dried amorphous SiO2, with strained, exposed Si and 1.4 free OH per nm², surface O atom (bonded to H and Si; donating an H bond to O; 0.8 Å below the adsorbate-free surface's top heavy atom) beside reacted BuPO3H2 (split into C4H10O3P (on Si) and H (on O)), coverage 0.69 per nm² / PBEsol ΔSCF on r2SCAN+rVV10 geometries (remark: its lab check passed, but had no case like this; one small patch, and a learned potential made the glass; the surface is metastable, as it has a lower form; other products may be lower) / EB(O 1s) (adsorbate-free surface E_vac = 0, calibrated to one experimental line) 537.62 eV / ΔBE(O 1s) vs. the substrate peak -0.55 eV